[hybrid DFT (HSE06)] N_O with added H near the a-HfO2/a-InGaZn4O7 interface, 0.5 Å into the amorphous InGaZn4O7 from interface 1 (remark: one site in one model; shallow levels aren't counted; the passivant doesn't stay bonded at the defect; a nearby site is lower; a lower state of another sort isn't counted; includes a wider rearrangement of the stack; a more oxidized form may be more stable; its depth differs with its charge): stable defect charge at EF − EV = 0, with EV that of a-InGaZn4O7 = 6 e